Calculated properties

formula, case, method, remark, total ionisation cross section σ_ion for 15 eV electrons [Å²], total ionisation cross section σ_ion for 20 eV electrons [Å²], total ionisation cross section σ_ion for 30 eV electrons [Å²], total ionisation cross section σ_ion for 50 eV electrons [Å²], total ionisation cross section σ_ion for 70 eV electrons [Å²], total ionisation cross section σ_ion for 100 eV electrons [Å²]
gaseous MoF5(OH), name: pentafluoro(hydroxo)molybdenum, binary-encounter-Bethe (BEB) theory on G0W0 levels//ωB97X-D3(BJ), not checked against measurements, 0.0714, 1.70, 5.31, 9.21, 10.9, 11.8
gaseous GaHF2, name: difluorohydridogallium, binary-encounter-Bethe (BEB) theory on G0W0 levels//ωB97X-D3(BJ), not checked against measurements, 0.0893, 1.04, 2.67, 4.47, 5.23, 5.58
gaseous NbF5(NH3), name: amminepentafluoroniobium, binary-encounter-Bethe (BEB) theory on G0W0 levels//ωB97X-D3(BJ), not checked against measurements, 0.119, 2.07, 5.99, 10.2, 12.0, 12.8
gaseous InF2(OH), name: difluoro(hydroxo)indium, binary-encounter-Bethe (BEB) theory on G0W0 levels//ωB97X-D3(BJ), not checked against measurements, 0.324, 1.74, 4.06, 6.76, 7.86, 8.33